Crystal & Case & Functional & Remark & ΔETS relative to the clean surface (gas-phase reference for both) [eV] \\
\hline
splitting of RhH(CO)4* into RhH(CO)3* and CO* on the (111) face of rhodium with preadsorbed hydrogen at 9.9 × 10¹⁴ cm⁻² & 1.01 nm² cell & r²SCAN+rVV10//rev-vdW-DF2 & the same calculation in rev-vdW-DF2 missed its lab check on clean surfaces' barriers; the clean surface was searched harder than the layer; the slab's lower magnetic state isn't used & 0.16 \\
the reaction Ni(dmap)2* → Ni(CH3N(CH3)CH2C(CH3)O)(dmap)* + H* on Al/Ni-terminated NiAl(110) precovered with 1.8 dmap per nm² & 1.64 nm² cell, dmap: 1-dimethylamino-2-propoxide & RPBE//rev-vdW-DF2 & the barrier may be too high, as the path starts above the reactants' lowest state; the layer rearranges into a higher form than its reference, and a lower one may exist; the search may have missed a lower arrangement of the layer; it binds differently on the clean surface & 1.40 \\
the reaction CH3CH(CH3)OH* → CH3CH(CH2)OH* + H* on Ru(0001) precovered with 1.3 cod per nm² & 1.59 nm² cell, cod: 1,5-cyclooctadiene & RPBE//rev-vdW-DF2 & the clean surface's cell may differ in width & 0.48 \\
decomposition of surface-bound IrF6 to surface-bound IrF5 and F on Ir(211) already carrying 11.0 F adatoms per nm² & 1.09 nm² cell & r²SCAN+rVV10//rev-vdW-DF2 & the same calculation in rev-vdW-DF2 missed its lab check on clean surfaces' barriers; the barrier may be too high, as the path starts above the reactants' lowest state; the layer rearranges into a higher form than its reference, and a lower one may exist; a lower path, on which other bonds change too, may exist; it binds differently on the clean surface & 3.23 \\
the reaction (CH3)3CNH2* → (CH3)3CNH* + H* on Mo(110) precovered with 1.7 PhEt per nm² & 1.75 nm² cell, PhEt: ethylbenzene & r²SCAN+rVV10//rev-vdW-DF2 & the same calculation in rev-vdW-DF2 missed its lab check on clean surfaces' barriers; the barrier may be too high, as the path starts above the reactants' lowest state; the layer rearranges into a higher form than its reference, and a lower one may exist; the search may have missed a lower arrangement of the layer; the clean surface's cell may differ in width & 0.53 \\
reaction Ru(tmm)(CO)3* → Ru(tmm)(CO)2* + CO* on Al-terminated RuAl(100) precovered with 14.9 Al per nm² & 1.61 nm² cell, tmm: trimethylenemethane & r²SCAN+rVV10//rev-vdW-DF2 & the same calculation in rev-vdW-DF2 missed its lab check on clean surfaces' barriers; the saddle has no imaginary mode on a rigid slab; the surface itself rearranges; the layer is metastable; it binds differently on the clean surface & -1.54 \\